| crystal | symmetry | method | calculated least direct gap [eV] | calculated band gap with spin-orbit coupling [eV] |
|---|---|---|---|---|
| trigonal TiP$_2$O$_6$F$_2$ | P$\bar{3}$m1 | HSE06 hybrid DFT | 4.08 | 4.08 |